DFT results

formula  system  method  remark  result
bare 2×2 adatom–rest-atom reconstructed (111) face of Si  Cl atom (bonded to Hf, and to Si of the surface) of intact adsorbed HfCl4, coverage 0.65 per nm²  PBEsol ΔSCF on r2SCAN+rVV10 geometries  not checked against measurements; the real surface's full reconstruction is left out; partly dissociated, with a bond stretched by over 18%; at best metastable, as a reacted form is lower  core-level Cl 2p3/2 binding-energy shift (relative to Cl bonded to Hf in gaseous HfCl4) -2.03 eV
hydroxylated wurtzite ZnO(0001) (5.6 bridging OH/nm²)  Cl atom (bonded to 2 Zn of the surface) of reacted TaCl5 (split into Cl4Ta (on O and Zn) and Cl (on Zn)), coverage 0.92 per nm²  r2SCAN ΔSCF on r2SCAN+rVV10 geometries  not checked against measurements; the slab has an unscreened polarization field; other products may be lower  core-level Cl 2p3/2 binding-energy shift (relative to Cl bonded to Ta in gaseous TaCl5, a mean over 5 such atoms) -4.50 eV; initial-state part of the Cl 2p3/2 shift (relative to Cl bonded to Ta in gaseous TaCl5, a mean over 5 such atoms) -3.28 eV; final-state (screening) part of the Cl 2p3/2 shift (relative to Cl bonded to Ta in gaseous TaCl5, a mean over 5 such atoms) -1.22 eV
bare GaAs(110)  Cl atom (bonded to Cl) of intact adsorbed Cl2, coverage 0.74 per nm²  HSE06 ΔSCF on r2SCAN+rVV10 geometries  not checked against measurements; at best metastable, as a reacted form is lower; less sure, as electrons probably drifted into a level that the hole pulls down  core-level Cl 2p3/2 binding-energy shift (relative to Cl bonded to Cl in gaseous Cl2) -6.35 eV
clean anatase TiO2(101)  Cl atom (in Cl3Si; bonded to Si) of reacted SiCl4 (split into Cl3Si (on O and Ti) and Cl (on Ti)), coverage 0.86 per nm²  PBEsol ΔSCF on r2SCAN+rVV10 geometries  not checked against measurements; other products may be lower  core-level Cl 2p3/2 binding-energy shift (relative to Cl bonded to Si in gaseous SiCl4) -1.22 eV
a-SiO2 with OH coverage of 4.1 nm⁻²  Cl atom (bonded to Ta; Cl-Ta 2.26 Å) of intact adsorbed TaCl5, coverage 0.69 per nm²  PBEsol ΔSCF on r2SCAN+rVV10 geometries  not checked against measurements; one small patch, and a learned potential made the glass; the surface is metastable, as it has a lower form  core-level Cl 2p3/2 binding-energy shift (relative to Cl bonded to Ta in gaseous TaCl5, a mean over 5 such atoms) -0.96 eV
H-covered Ru(0001) (θ = 1 ML, fcc sites)  Cl atom (bonded to P; one of 3 alike) of intact adsorbed PCl3, coverage 0.99 per nm²  PBEsol ΔSCF on r2SCAN+rVV10 geometries  not checked against measurements  core-level Cl 2p3/2 binding-energy shift (relative to Cl bonded to P in gaseous PCl3, after adding the adsorbate-free surface's work function) -2.03 eV
hydroxylated β-Ga2O3(010), with 5.8 terminal OH and 5.8 bridging OH per nm²  Cl atom (in Cl5Si2; bonded to Si; one of 4 alike) of the adsorbed product of the step O-H* + Si2Cl6 → O-Si(SiCl3)Cl2* + HCl (SiCl3 = trichlorosilyl), coverage 0.73 per nm²  HSE06 ΔSCF on r2SCAN+rVV10 geometries  not checked against measurements; the product may have lower forms  core-level Cl 2p3/2 binding-energy shift (relative to Cl bonded to Si in gaseous Si2Cl6) -1.45 eV
bare α-Al2O3(0001)  Cl atom (in BCl2; bonded to B) of the adsorbed product of the step BCl3 → BCl2* + Cl*, coverage 0.73 per nm²  r2SCAN ΔSCF on r2SCAN+rVV10 geometries  not checked against measurements; the product may have lower forms  core-level Cl 2p3/2 binding-energy shift (relative to Cl bonded to B in gaseous BCl3) -0.08 eV; initial-state part of the Cl 2p3/2 shift (relative to Cl bonded to B in gaseous BCl3) 1.01 eV; final-state (screening) part of the Cl 2p3/2 shift (relative to Cl bonded to B in gaseous BCl3) -1.09 eV
amorphous HfO2 with a surface fluorine density of 6.7 nm⁻²  Cl atom (bonded to Si, and to Hf of the surface) of intact adsorbed SiCl4, coverage 0.84 per nm²  PBEsol ΔSCF on r2SCAN+rVV10 geometries  not checked against measurements; one small patch, and a learned potential made the glass; the surface is metastable, as it has a lower form; at best metastable, as a reacted form is lower  core-level Cl 2p3/2 binding-energy shift (relative to Cl bonded to Si in gaseous SiCl4) -0.16 eV
pristine Mo(110)  Cl atom (in Cl3Ta; bonded to Ta) of reacted TaCl5 (split into Cl3Ta (on Mo) and 2 × Cl (on Mo)), coverage 0.89 per nm²  r2SCAN ΔSCF on r2SCAN+rVV10 geometries  not checked against measurements; other products may be lower; a charge-transfer final state, so the main line may lie higher  core-level Cl 2p3/2 binding-energy shift (relative to Cl bonded to Ta in gaseous TaCl5, a mean over 5 such atoms, after adding the adsorbate-free surface's work function) -2.68 eV; final-state (screening) part of the Cl 2p3/2 shift (relative to Cl bonded to Ta in gaseous TaCl5, a mean over 5 such atoms, after adding the adsorbate-free surface's work function) -2.06 eV
pristine Pt(111)  Cl atom (in Cl2Si; bonded to Si; one of 2 alike) of reacted Si2Cl6 (split into Cl3Si (on Pt), Cl2Si (on Pt) and Cl (on Pt)), coverage 0.94 per nm²  r2SCAN ΔSCF on r2SCAN+rVV10 geometries  not checked against measurements; other products may be lower  core-level Cl 2p3/2 binding-energy shift (relative to Cl bonded to Si in gaseous Si2Cl6, after adding the adsorbate-free surface's work function) -2.00 eV; initial-state part of the Cl 2p3/2 shift (relative to Cl bonded to Si in gaseous Si2Cl6, after adding the adsorbate-free surface's work function) 0.10 eV; final-state (screening) part of the Cl 2p3/2 shift (relative to Cl bonded to Si in gaseous Si2Cl6, after adding the adsorbate-free surface's work function) -2.10 eV
β-Si3N4(0001) with 6.0 NH2 and 6.0 NH per nm²  Cl atom (in BClH3N2; bonded to B; accepting an H bond from N) of the adsorbed product of the step N-BCl2* + N2H4 → N-BCl(NHNH2)* + HCl (earlier: BCl3 binds at N-H and loses Cl as HCl), coverage 0.67 per nm²  PBEsol ΔSCF on r2SCAN+rVV10 geometries  not checked against measurements; the product may have lower forms  core-level Cl 2p3/2 binding-energy shift (relative to Cl bonded to B in gaseous BCl3) -3.00 eV
bare Rh(111)  Cl atom (in Cl2OW; bonded to W, and to Rh of the surface) of reacted WOCl4 (split into Cl2OW (on Rh) and 2 × Cl (on Rh)), coverage 1.01 per nm²  PBEsol ΔSCF on r2SCAN+rVV10 geometries  not checked against measurements; other products may be lower  core-level Cl 2p3/2 binding-energy shift (relative to Cl bonded to W in gaseous WOCl4, after adding the adsorbate-free surface's work function) -1.87 eV
bare TiN (100) substrate  Cl atom (bonded to Ta, and to Ti of the surface; one of 4 alike) of intact adsorbed TaCl5, coverage 0.86 per nm²  PBEsol ΔSCF on r2SCAN+rVV10 geometries  not checked against measurements  core-level Cl 2p3/2 binding-energy shift (relative to Cl bonded to Ta in gaseous TaCl5, a mean over 5 such atoms, after adding the adsorbate-free surface's work function) -3.78 eV
(2×2) phase of fcc-site O on Ir(111) at 1/4 ML coverage  Cl atom (in Cl4Ta; bonded to Ta, and to Ir of the surface; Cl-Ta 2.79 Å, Cl-surface Ir 2.37 Å) of reacted TaCl5 (split into Cl4Ta (on Ir and O) and Cl (on Ir)), coverage 0.98 per nm²  r2SCAN ΔSCF on r2SCAN+rVV10 geometries  not checked against measurements; other products may be lower  core-level Cl 2p3/2 binding-energy shift (relative to Cl bonded to Ta in gaseous TaCl5, a mean over 5 such atoms, after adding the adsorbate-free surface's work function) -2.71 eV; initial-state part of the Cl 2p3/2 shift (relative to Cl bonded to Ta in gaseous TaCl5, a mean over 5 such atoms, after adding the adsorbate-free surface's work function) -0.15 eV; final-state (screening) part of the Cl 2p3/2 shift (relative to Cl bonded to Ta in gaseous TaCl5, a mean over 5 such atoms, after adding the adsorbate-free surface's work function) -2.56 eV
pristine Cu(100)  Cl atom (bonded to 4 Cu of the surface) of the adsorbed product of the step SiH2Cl2 → SiH2Cl* + Cl*, coverage 0.99 per nm²  r2SCAN ΔSCF on r2SCAN+rVV10 geometries  not checked against measurements; the product may have lower forms  core-level Cl 2p3/2 binding-energy shift (relative to Cl bonded to Si in gaseous SiH2Cl2, after adding the adsorbate-free surface's work function) -3.16 eV; initial-state part of the Cl 2p3/2 shift (relative to Cl bonded to Si in gaseous SiH2Cl2, after adding the adsorbate-free surface's work function) 0.27 eV; final-state (screening) part of the Cl 2p3/2 shift (relative to Cl bonded to Si in gaseous SiH2Cl2, after adding the adsorbate-free surface's work function) -3.43 eV
bare RuAl (110) substrate  Cl atom (bonded to Ta) of intact adsorbed TaCl5, coverage 1.00 per nm²  PBEsol ΔSCF on r2SCAN+rVV10 geometries  not checked against measurements; at best metastable, as a reacted form is lower; a charge-transfer final state, so the main line may lie higher  core-level Cl 2p3/2 binding-energy shift (relative to Cl bonded to Ta in gaseous TaCl5, a mean over 5 such atoms, after adding the adsorbate-free surface's work function) -3.42 eV
pristine monoclinic ZrO2(-111)  Cl atom (bonded to Ta; Cl-Ta 2.31 Å; one of 2 alike) of intact adsorbed TaCl5, coverage 0.75 per nm²  PBEsol ΔSCF on r2SCAN+rVV10 geometries  not checked against measurements  core-level Cl 2p3/2 binding-energy shift (relative to Cl bonded to Ta in gaseous TaCl5, a mean over 5 such atoms) -1.91 eV
bixbyite (Ia-3) In2O3 with a hydroxylated (111) face carrying bridging OH at an areal density of 3.4 nm⁻²  Cl atom (in AlCl2; bonded to Al) of the adsorbed product of the step O-H* + AlCl3 → O-AlCl2* + HCl, coverage 0.56 per nm²  HSE06 ΔSCF on r2SCAN+rVV10 geometries  not checked against measurements; the product may have lower forms  core-level Cl 2p3/2 binding-energy shift (relative to Cl bonded to Al in gaseous AlCl3) -3.22 eV
bare GaN (10-10) substrate  Cl atom (in Cl4Si2; bonded to Si; one of 2 alike) of reacted Si2Cl6 (split into Cl4Si2 (on Ga and N) and 2 × Cl (on Ga)), coverage 1.01 per nm²  PBEsol ΔSCF on r2SCAN+rVV10 geometries  not checked against measurements; other products may be lower  core-level Cl 2p3/2 binding-energy shift (relative to Cl bonded to Si in gaseous Si2Cl6) -1.41 eV
AlN(10-10) surface with every topmost Al capped by one NH2 and every topmost N by one H  Cl atom (bonded to Si; one of 2 alike) of intact adsorbed SiCl4, coverage 1.08 per nm²  PBEsol ΔSCF on r2SCAN+rVV10 geometries  not checked against measurements  core-level Cl 2p3/2 binding-energy shift (relative to Cl bonded to Si in gaseous SiCl4) -4.53 eV
pristine Co(0001)  Cl atom (bonded to 3 Co of the surface) of the adsorbed product of the step TiCl4 → TiCl3* + Cl*, coverage 1.19 per nm²  RPBE ΔSCF on r2SCAN+rVV10 geometries  not checked against measurements; the product may have lower forms  core-level Cl 2p3/2 binding-energy shift (relative to Cl bonded to Ti in gaseous TiCl4, after adding the adsorbate-free surface's work function) -2.47 eV
clean NiSi(010) slab (Miller indices referred to the Pnma cell with b shortest)  Cl atom (in Cl3Ta; bonded to Ta) of reacted TaCl5 (split into Cl3Ta (on Ni and Si) and 2 × Cl (on Si)), coverage 0.89 per nm²  r2SCAN ΔSCF on r2SCAN+rVV10 geometries  not checked against measurements; the thin slab distorts; the surface is metastable, as it has a lower form; other products may be lower  core-level Cl 2p3/2 binding-energy shift (relative to Cl bonded to Ta in gaseous TaCl5, a mean over 5 such atoms, after adding the adsorbate-free surface's work function) -2.49 eV; initial-state part of the Cl 2p3/2 shift (relative to Cl bonded to Ta in gaseous TaCl5, a mean over 5 such atoms, after adding the adsorbate-free surface's work function) -0.38 eV; final-state (screening) part of the Cl 2p3/2 shift (relative to Cl bonded to Ta in gaseous TaCl5, a mean over 5 such atoms, after adding the adsorbate-free surface's work function) -2.11 eV
bare MgO(100)  Cl atom (bonded to Ta, and to Mg of the surface; one of 4 alike) of intact adsorbed TaCl5, coverage 0.71 per nm²  PBEsol ΔSCF on r2SCAN+rVV10 geometries  not checked against measurements; a bond of the surface opens  core-level Cl 2p3/2 binding-energy shift (relative to Cl bonded to Ta in gaseous TaCl5, a mean over 5 such atoms) -2.36 eV